Simulation summary

When C<sub>5</sub>TiV<sub>4</sub> (space group R-3m, #166) is calculated with GFN1-xTB (tight binding), the average volume per atom is 8.8 Å³/atom.
When rosiaite (O<sub>6</sub>PbSb<sub>2</sub>) (-3% (0001) biaxial strain) is calculated with r²SCAN, the strain along the (0001) plane normal is 3.538 %.